First-principles data

1. cubic Cu (Fm-3m, no. 225), (111) cleavage through a layer of substitutional Hf on Cu sites, 4.52 Hf atoms/nm² (1 per 4 primitive surface cells), charge-neutral supercell, cleaved between atomic layers 2.06 Å apart: r²SCAN normal traction T_n at rigid opening δ = 2.2 Å 3.50 GPa